compound, space group, case, functional, remark, highest Γ-point phonon frequency [cm-1], lab value
Hf2MoSiC4, P3m1, +2.25% uniaxial strain along [1-100], GGA-PBEsol, "doubtful: the cells may differ in a second way, such as a distortion that only some of them made, so their differences needn't come from the stated change; without LO-TO splitting", 770, -
CaRh₃GaGe, No. 187, -, HSE, without LO-TO splitting, 292, -
ScSbO₄, No. 65, -, r²SCAN, without LO-TO splitting, 779, -
ZrS3, P21/m, "+2.25% uniaxial strain along [100], other dimensions held", MACE-MPA-0+D3(BJ) (machine-learned potential), without LO-TO splitting, 494, "unstrained ZrS3 (P21/m): highest zone-centre phonon 530 cm⁻¹ (298 K, Ag mode, Raman)"
Sr₂Ta₂O₇ (strontium pyrotantalate), No. 63, -, GGA-PBEsol, without LO-TO splitting, 865, -
BaNi₂Ga₂, No. 12, -, GGA-PBEsol, without LO-TO splitting, 271, -
CuNiO₂, No. 12, +0.5% biaxial strain in the (001) plane, PET-OMat-S (machine-learned potential), without LO-TO splitting, 534, -
PtPd, No. 59, -, r²SCAN, without LO-TO splitting, 207, -